Simulation summary

Pd2CuIn (I4/mmm) / HSE06 / N(E) within ~0.4 eV of E_F: 0.205 states/eV per atom
CuBiHfS4 (Imma) / HSE06 / conduction-band effective mass: 0.41 m0
SrCaBi4O8 (Cm), +2.4% biaxial strain in the (100) plane / r2SCAN+D3(BJ) / cell volume per atom: 18.0 Å3/atom
Zr2Ag2GaAl (P-6m2) / PBEsol / N(E) within ~0.2 eV of E_F: 0.773 states/eV per atom / Voigt–Reuss–Hill shear modulus: 56.87 GPa / E_VRH: 147.1 GPa / C11: 225.6 GPa / C12: 81.69 GPa / C13: 86.94 GPa
BaMgLa2O5 (Immm) / vdW-DF-cx / conduction-band effective mass: 0.85 m0
SnV2O6 (C2/c) / r2SCAN / enthalpy of formation: -2.24 eV atom⁻¹
FrCsPtH2 (Cmcm) / PBEsol+SOC (remark: doubtful: it includes the strain energy of another functional's geometry) / enthalpy of formation: -0.24 eV atom⁻¹
cadmium(II) oxide (CdO) (I4/m), +2.4% uniaxial strain along [100] / PBEsol / elastic strain energy: 1.666 meV atom⁻¹ / uniaxial stress (tension positive): 1.259 GPa
BeZn2S3 (Imm2), at 9 GPa / DD-PBE0 / computed E_g^dir: 4.444 eV
Heusler TaRu2Al / r2SCAN / N(E) within ~0.2 eV of E_F: 0.015 states/eV per atom / Voigt–Reuss–Hill shear modulus: 149.5 GPa / E_VRH: 376.7 GPa / C11: 471.5 GPa / C12: 156.4 GPa / C44: 144.3 GPa
In3GaAs3Sb (Pm), +1.5% uniaxial strain along [001] / r2SCAN / elastic strain energy: 1.591 meV atom⁻¹ / uniaxial stress (tension positive): 1.192 GPa
Mo2Pd5Ir (Amm2) / HSE06 / enthalpy of formation: -0.07 eV atom⁻¹